Compound & Space group & Case & Theory & Remark & Result \\
\hline
Pt$_4$Pd$_5$Zn$_4$ & I4/m & (110) surface, 20.5 Å film & HSE06 & - & theoretical E$_{gap}$ 0.0 eV \\
Bi2Te & P-3m1 & Mn substituting for Bi (site 2 of 3), 1 in 24 & rVV10 & doubtful & energy of substitution 0.6 eV \\
BaLaMn$_2$S$_5$ & P4/mmm & - & r²SCAN & not the ground state & average DOS within approximately ±0.4 eV of the Fermi level 0.153 states/eV per atom; spin polarization near the Fermi level 97.60 %; maximum spin magnetic moment on a single atom 4.073 μB \\
Cs$_2$GeI$_4$ & I4/mmm & (100) surface, 5.8 Å film & LDA & - & valence band maximum below the vacuum level 4.9 eV \\
Sc$_3$PdGa$_2$ & P4/mmm & - & OFR2 & - & cell volume per atom 18 Å3/atom \\
Nb$_2$WRh$_3$Al$_6$ & Cmmm & - & PBEsol & - & cell volume per atom 15 Å3/atom \\
Nb5TiC6 & C2/m & (010) surface, 4.7 Å film & HSE06 & - & E$_{vac}$ − E$_F$ 3.9 eV \\
Zn$_3$Al & P4/mmm & neutral vacancy on the aluminum sublattice, 32-atom cell, Al-rich & PBEsol & doubtful & E$_{form}$ 0.3 eV \\